crystal & space group & theory & result & lab value \\
\hline
MnTiO4 & I4_1md & r2SCAN+U & calculated minimum direct band gap 1.37 eV & - \\
Rb3Pt2Sc3S10 & Cm & HSE & calculated minimum direct band gap 2.48 eV & - \\
K5Na3S4 & I-42m & HSEsol & calculated minimum direct band gap 3.41 eV; mass density 1.89 g cm⁻³; E_compound − E_competing phases 49 meV atom⁻¹ & - \\
PbGeTe2 & R3m & HSE & calculated minimum direct band gap 1.14 eV & - \\
Be3Ga2B2S9 & P1 & HSE & calculated minimum direct band gap 3.81 eV & - \\
wurtzite MnO & P63mc & PBE0 & calculated minimum direct band gap 2.72 eV; mass density 4.47 g cm⁻³ & MnO (cubic, Fm-3m): density 5.37 g/cm³ (298 K) \\
Sr2LaTaO6 & P21/c & HSE & calculated minimum direct band gap 5.50 eV & - \\
BeGaAsTe & P-42_1m & HSE & calculated minimum direct band gap 1.97 eV & - \\
RbPaSe3 & Pm-3m & HSE & calculated minimum direct band gap 1.57 eV & - \\
SbBO3 & R3c & HSE & calculated minimum direct band gap 4.66 eV & - \\
SrHfF6 & P-31c & HSE & calculated minimum direct band gap 9.45 eV; mass density 4.16 g cm⁻³; E_compound − E_competing phases 23 meV atom⁻¹ & - \\
LaZn3N3 & P6_3/mmc & HSE & calculated minimum direct band gap 1.90 eV; mass density 6.69 g cm⁻³ & - \\
LuTeBr & Pmmn & HSE & calculated minimum direct band gap 2.02 eV & - \\
ScF3 & Pm-3m & PBE0 & calculated minimum direct band gap 10.09 eV; mass density 2.58 g cm⁻³; E_compound − E_competing phases -4195 meV atom⁻¹ & density 2.5 g/cm³ \\
NaSCN & R3m & r²SCAN & calculated minimum direct band gap 4.73 eV & - \\
NaCuMnTe2 & P3m1 & HSE & calculated minimum direct band gap 1.99 eV & - \\